Computed values

Task: estimate the r2SCAN with HSE06 band edges result for La on Ba's site in rhombohedral BaTiO3 in R3m (in the growth that favours it most) (remark: further charges may be stable).
Answer: formation energy E_f of the defect with charge +1 for a Fermi level at the top of the valence band -3.38 eV

Task: estimate the r2SCAN with HSE06 band edges result for the point defect Ga_Zn in AgZn2GaO4 in I-42m (assuming phase equilibrium with the bulk decomposition products) (remark: further charges may be stable).
Answer: formation energy E_f of the defect with charge +1 for a Fermi level at the top of the valence band -0.65 eV

Q: What does r2SCAN with HSE06 band edges give for the point defect Sn_Bi in tetragonal scheelite BiVO4 (at the chemical potential limit most favorable to the defect)?
A: The formation energy E_f of the defect with charge +1 for a Fermi level at the top of the valence band is -0.72 eV, the formation energy E_f of the defect with charge 0 for a Fermi level at the top of the valence band is 1.63 eV and the formation energy E_f of the defect with charge -1 for a Fermi level at the top of the valence band is 3.45 eV.

Q: What does r2SCAN with HSE06 band edges give for Bi on Sc's site in BiScO3 in C2/c (site 4c at 0.25 0.25 0, in the growth that favours it most) (remark: further charges may be stable)?
A: The formation energy E_f of the defect with charge +1 for a Fermi level at the top of the valence band is -0.34 eV and the formation energy E_f of the defect with charge 0 for a Fermi level at the top of the valence band is 1.24 eV.

Task: estimate the r2SCAN+rVV10 with HSE06 band edges result for the point defect Cl_O in SnHPO4 in P2_1/c (defect on 4e at 0.49, 0.08, 0.77, at the chemical potentials of the phases the host would decompose to).
Answer: formation energy E_f of the defect with charge +1 for a Fermi level at the top of the valence band -0.63 eV

Task: estimate the r2SCAN with HSE06 band edges result for Mo on W's site in monoclinic WO3 in P21/c (site 4e at 0.47 0.53 0.72, in the growth that favours it most).
Answer: formation energy E_f of the defect with charge +2 for a Fermi level at the top of the valence band -1.29 eV, formation energy E_f of the defect with charge 0 for a Fermi level at the top of the valence band 0.05 eV, formation energy E_f of the defect with charge -1 for a Fermi level at the top of the valence band 3.26 eV and formation energy E_f of the defect with charge -2 for a Fermi level at the top of the valence band 6.46 eV

Q: What does r2SCAN with HSE06 band edges give for the point defect N_i in Sr3P6O6N8 in P-3 (assuming phase equilibrium with the bulk decomposition products) (remark: further charges may be stable)?
A: The formation energy E_f of the defect with charge +3 for a Fermi level at the top of the valence band is 1.69 eV and the formation energy E_f of the defect with charge +2 for a Fermi level at the top of the valence band is 2.33 eV.

Q: What does r2SCAN with HSE06 band edges give for interstitial Ti in dolomite-type BaTi(BO3)2 in R-3 (in the growth that favours it most) (remark: further charges may be stable; The perfect crystal gains by a distortion that a defect or a carrier set off in another calculation, so it is probably unstable at 0 K, and these numbers are for the undistorted form)?
A: The formation energy E_f of the defect with charge +2 for a Fermi level at the top of the valence band is -3.89 eV.

Q: What does r2SCAN with HSE06 band edges give for the point defect Cl_O in GeNb2O6 in Cc (4a site (0.06, 0.08, 0.29), most favorable growth conditions for the defect) (remark: further charges may be stable)?
A: The formation energy E_f of the defect with charge +1 for a Fermi level at the top of the valence band is -0.61 eV and the formation energy E_f of the defect with charge 0 for a Fermi level at the top of the valence band is 1.72 eV.

Q: What does r2SCAN with HSE06 band edges give for the point defect C_O in In6TeO12 in R-3 (18f (0.03, 0.18, 0.88), growth conditions giving the lowest defect formation energy) (remark: further charges may be stable)?
A: The formation energy E_f of the defect with charge +3 for a Fermi level at the top of the valence band is -3.00 eV, the formation energy E_f of the defect with charge +2 for a Fermi level at the top of the valence band is -0.26 eV and the formation energy E_f of the defect with charge +1 for a Fermi level at the top of the valence band is 2.56 eV.

Q: What does r2SCAN with HSE06 band edges give for the point defect Ta_Zr in monoclinic ZrO2 (at the chemical potential limit most favorable to the defect)?
A: The formation energy E_f of the defect with charge 0 for a Fermi level at the top of the valence band is 0.42 eV.

Task: estimate the r2SCAN with HSE06 band edges result for the point defect Al_Ti in In2TiO5 in Pnma (at the chemical potential limit most favorable to the defect) (remark: further charges may be stable).
Answer: formation energy E_f of the defect with charge +2 for a Fermi level at the top of the valence band -0.13 eV and formation energy E_f of the defect with charge 0 for a Fermi level at the top of the valence band 1.77 eV

Q: What does r2SCAN+rVV10 with HSE06 band edges give for the point defect N_Ge in Ba2GaGeN in P2_1/m (at the chemical potential limit most favorable to the defect) (remark: further charges may be stable)?
A: The formation energy E_f of the defect with charge +1 for a Fermi level at the top of the valence band is 0.95 eV and the formation energy E_f of the defect with charge 0 for a Fermi level at the top of the valence band is 1.32 eV.

Q: What does r2SCAN+rVV10 with HSE06 band edges give for the point defect H_i in Ba4O3 in P-43m (at the chemical potential limit most favorable to the defect)?
A: The formation energy E_f of the defect with charge +1 for a Fermi level at the top of the valence band is 0.20 eV.

Task: estimate the r2SCAN with HSE06 band edges result for Ba on Zr's site in Ruddlesden-Popper Ba2ZrO4 in I4/mmm (in the growth that favours it most) (remark: further charges may be stable).
Answer: formation energy E_f of the defect with charge 0 for a Fermi level at the top of the valence band 3.58 eV and formation energy E_f of the defect with charge -2 for a Fermi level at the top of the valence band 6.86 eV

Q: What does r2SCAN with HSE06 band edges give for the point defect Si_Al in Rb2NaAl6F21 in C2 (Wyckoff 4c, x = 0.19, y = 0.22, z = 0.31, in the chemical potential limit that most favors the defect) (remark: By its imaginary polar vibration the perfect crystal would distort at 0 K, and these numbers are for the undistorted form)?
A: The formation energy E_f of the defect with charge +1 for a Fermi level at the top of the valence band is -4.94 eV, the formation energy E_f of the defect with charge 0 for a Fermi level at the top of the valence band is 3.81 eV and the formation energy E_f of the defect with charge -1 for a Fermi level at the top of the valence band is 11.07 eV.

Task: estimate the r2SCAN with HSE06 band edges result for the point defect Rb_i in Rb2PdF6 in Fm-3m (at the chemical potential limit most favorable to the defect) (remark: further charges may be stable).
Answer: formation energy E_f of the defect with charge +1 for a Fermi level at the top of the valence band -2.33 eV and formation energy E_f of the defect with charge 0 for a Fermi level at the top of the valence band 0.11 eV

Task: estimate the r2SCAN with HSE06 band edges result for interstitial Th in ThNF in R-3m (in the growth that favours it most) (remark: further charges may be stable).
Answer: formation energy E_f of the defect with charge +3 for a Fermi level at the top of the valence band 0.11 eV

Task: estimate the r2SCAN with HSE06 band edges result for the point defect Pb_Bi in Rb2Bi2(SeO3)3F2 in Cm (2a site (0.71, 0, 0.18), most favorable growth conditions for the defect).
Answer: formation energy E_f of the defect with charge +1 for a Fermi level at the top of the valence band -0.35 eV and formation energy E_f of the defect with charge 0 for a Fermi level at the top of the valence band 0.58 eV

Task: estimate the r2SCAN with HSE06 band edges result for the point defect La_Hg in ordered Mg0.75Hg0.25O in Cmmm (assuming phase equilibrium with the bulk decomposition products) (remark: further charges may be stable).
Answer: formation energy E_f of the defect with charge +1 for a Fermi level at the top of the valence band 0.26 eV

Q: What does r2SCAN with HSE06 band edges give for the point defect Al_In in ordered In0.75Al0.25N in Cm (Wyckoff position 2a at (0, 0, 0), chemical potentials set by the host's decomposition phases)?
A: The formation energy E_f of the defect with charge 0 for a Fermi level at the top of the valence band is 0.10 eV.

Q: What does r2SCAN with HSE06 band edges give for the point defect Y_Ba in scheelite-type BaMoO4 (at the chemical potential limit most favorable to the defect) (remark: further charges may be stable)?
A: The formation energy E_f of the defect with charge +1 for a Fermi level at the top of the valence band is -3.24 eV and the formation energy E_f of the defect with charge 0 for a Fermi level at the top of the valence band is 1.03 eV.

Task: estimate the r2SCAN with HSE06 band edges result for the point defect Ti_Al in Al2SiO5 in Pnnm (4e site, x = 0, y = 0, z = 0.24, in the growth limit that most favours the defect).
Answer: formation energy E_f of the defect with charge 0 for a Fermi level at the top of the valence band 0.61 eV

Task: estimate the r2SCAN with HSE06 band edges result for the point defect N_O in Nd(SO4)(OH) in P2_1/c (4e site, x = 0.2, y = 0.07, z = 0.95, in the growth limit that most favours the defect).
Answer: formation energy E_f of the defect with charge +2 for a Fermi level at the top of the valence band -0.11 eV